Calculations on the reaction Si-H + NH3 → Si-NH2 + H2 of one molecule with one Si-H bond in hydrogenated amorphous SiCN with 39 atomic percent hydrogen (simulated as Si$_{36}$N$_{22}$C$_{28}$H$_{54}$) (attack at Si bearing 1 H and 3 N, leaving H attached to 1 Si, one 1.47 Å bond chosen as representative) with r2SCAN on r2SCAN+rVV10 geometries (remark: not checked against measurements; the glass is a bond-switching model) yield an energy of the molecule beside the bond before it reacts (relative to the free gas and the empty glass) of -0.26 eV.